DFT results

Formula & Space group & System & Method & Remark & Result \\
\hline
HfO₂/SiO₂ on strained Si₀.₇₅Ge₀.₂₅(001) lattice-matched in plane to Si & - & Si atom (bonded to 1 H at 1.47 Å, 2 Si at 2.34 to 2.35 Å and 1 Ge at 2.39 Å; bonded to the added H; 1.5 Å into the Si0.75Ge0.25 from the Si0.75Ge0.25/SiO2 interface at the channel's upper face) at a Si vacancy with added 4 H (charge 0; 3.0 Å into the Si0.75Ge0.25 from the Si0.75Ge0.25/SiO2 interface at the channel's upper face) in a stack & PBEsol ΔSCF on HSE06 geometries & atoms' shifts narrowly missed their lab check; one small model of the interface; the alloy is an ordered stand-in; the frozen core made Si's shifts 12% too large in test molecules & Si 2p binding energy shift referenced to the average in the interior of defect-free Si₀.₇₅Ge₀.₂₅ -0.16 eV; Si 2p core-level shift in the initial-state approximation, relative to the average for atoms inside the Si₀.₇₅Ge₀.₂₅ in the absence of the defect -0.49 eV; final-state contribution to the Si 2p binding-energy shift relative to the mean line inside defect-free Si₀.₇₅Ge₀.₂₅ 0.33 eV \\
ruthenium & P6₃/mmc & randomly placed Ti atoms on Ru sites, 12.0 defects per 100 lattice sites & r2SCAN on PBEsol geometries & - & approximate Ru share of the projected DOS at the Fermi level 90 %; approximate Ti share of the projected DOS at the Fermi level 10 % \\
step in which adsorbed RuCl₂(CO)₃ and adsorbed AlH₂ react to give adsorbed RuCl(CO)₃ and adsorbed AlH₂Cl on Al/Ru-terminated RuAl(110) & - & - & r2SCAN+rVV10//rev-vdW-DF2 & this method puts whole depositions too far uphill; the slab's lower magnetic state isn't used & ΔE_rxn (species adsorbed separately) -1.75 eV \\
β-Si3N4 & P63/m & C on Si's site next to Ti on Si's site, charge -3, spin 1/2, about C1 symmetry, nucleus: Si with 4 N at 1.67 to 1.76 Å, 3.32 Å from the atom with the most spin & PBEsol on HSE06 geometries & - & spin density integrated over the atom's Voronoi cell 0.007 electrons \\